- NaCuSe (space group P63/mmc): DFT (PBEsol) (remark: without LO-TO splitting) top zone-centre optical mode 215 cm-1
- Al3GaNPAs2 (space group #8): DFT (r2SCAN) strong optical absorption onset E_onset at 10 μm⁻¹ 2.751 eV, reflectivity R(λ = 589 nm) 28.47 %, RI at 589 nm 3.284, imaginary refractive index (589 nm) 0.103, RI at 193 nm 1.988, imaginary refractive index (193 nm) 2.486